Ca3AgIn2 (space group P4/mmm) | DFT (PBEsol) (remark: doubtful) | average DOS within approximately ±0.2 eV of the Fermi level 0.502 states/eV per atom
ZrNi2In5 (space group I4/mmm), (100) surface, 6.5 Å film | DFT (r2SCAN) | average DOS within approximately ±0.2 eV of the Fermi level 0.539 states/eV per atom
Ca3PdZn8(100) (space group #12), 13.1 Å film | hybrid DFT (HSE06) | average DOS within approximately ±0.2 eV of the Fermi level 0.341 states/eV per atom
ScCu4P2 (space group R-3m) | HSEsol | average DOS within approximately ±0.2 eV of the Fermi level 0.132 states/eV per atom
Zr3TiN4 (space group #139) | OFR2 | average DOS within approximately ±0.2 eV of the Fermi level 0.384 states/eV per atom
MgPtCuIn(110) (space group #216), 4.5 Å film | DFT (PBEsol) | average DOS within approximately ±0.2 eV of the Fermi level 0.518 states/eV per atom
WCr5(100) (space group #12), 8.6 Å film | vdW-DF-cx | average DOS within approximately ±0.2 eV of the Fermi level 0.963 states/eV per atom
TiVGe(001) (space group #139), 13.8 Å film | v2-sregTM | average DOS within approximately ±0.2 eV of the Fermi level 0.770 states/eV per atom